DFT results

Compound  Symmetry  Case  Theory  Remark  Result  experimental value
chalcopyrite Ga0.5Al0.5N  -  antisite N on the Ga sublattice  r2SCAN with HSE06 band edges  further charges may be stable  transition level above valence band (-1/-3) 3.91 eV; transition level below conduction band (-1/-3) 0.32 eV  -
Ga1.25Co0.75O3  C2/m  random alloy  r2SCAN  -  energy of formation -1.7 eV per atom  -
copper(II) hexafluorozirconate  P-1  (111)-oriented surface, outermost layer F, subsurface 2 F, from the bulk band edges  r2SCAN  -  ionization potential 7.3 eV  -
Ni5AsTe2  I4/mmm  -  r2SCAN+rVV10  -  energy of formation -0.2 eV per atom  -
Ba7Zr(BO3)6  R-3  K replacing Ba, Wyckoff site 18f, x = 0.04, y = 0.47, z = 0.31  HSE06  further charges may be stable  transition level above valence band (0/-1) 0.70 eV; transition level below conduction band (0/-1) 5.04 eV  -
tungsten mononitride  Cm  (001)-oriented surface, outermost layer N, subsurface W  r2SCAN  -  work function 3.9 eV  WN (phase not stated): work function 5 eV
barium hexafluoroplumbate  R-3  S replacing F  r2SCAN with HSE06 band edges  further charges may be stable  transition level above valence band (0/-1) 4.11 eV; transition level below conduction band (0/-1) 1.25 eV  -
LiScS2  R-3m  (0001)-oriented surface, outermost layer a half-occupied layer of Li, subsurface S  r2SCAN  -  tensile surface stress averaged over directions -0.5 N/m  -
Hg0.109Mg0.891S  F-43m  random alloy  r2SCAN+rVV10  -  energy of formation -1.5 eV per atom  -
YBO2Se  Cmc21  (100)-oriented surface, outermost layer YBO2Se, subsurface YBO2Se, from the bulk band edges  HSE06  -  ionization potential 5.4 eV  -
D022 NbPd3  I4/mmm  (101)-oriented surface, outermost layer a half-occupied layer of Pd, subsurface Pd and Nb  r2SCAN  -  tensile surface stress averaged over directions 2.6 N/m  -
Sr2VN3  C2/c  interstitial V  r2SCAN with HSE06 band edges  -  transition level above valence band (+5/+4) 1.07 eV; transition level below conduction band (+5/+4) 1.47 eV; transition level above valence band (+4/+3) 1.45 eV; transition level below conduction band (+4/+3) 1.08 eV; transition level above valence band (+3/+2) 1.80 eV; transition level below conduction band (+3/+2) 0.74 eV  -
Sr7Hf(BO3)6  R-3  (10-11)-oriented surface, outermost layer O, subsurface B, from the bulk band edges  HSE06  -  ionization potential 7.3 eV  -
germanium  -  complex of Ga at a substitutional site and S at a substitutional site  HSE06  -  binding energy (positive if they attract) (Fermi level at the valence band's top) 1.04 eV; binding energy (positive if they attract) (Fermi level at mid-gap) 0.96 eV; binding energy (positive if they attract) (Fermi level at the conduction band's bottom) 0.56 eV; binding energy (positive if they attract) (between neutral defects) 1.22 eV  -
calcium diselenite  Pbca  Y replacing Ca  r2SCAN with HSE06 band edges  -  emission width at 300 K (hole capture at charge 0) 0.73 eV  -
bismuth scandate  R3c  Pb replacing Bi, at the chemical potential limit most favorable to the defect  r2SCAN with HSE06 band edges  -  formation energy with Fermi level at valence band top (charge +1) -0.38 eV; formation energy with Fermi level at valence band top (charge 0) 1.04 eV; formation energy with Fermi level at valence band top (charge -1) 2.06 eV  -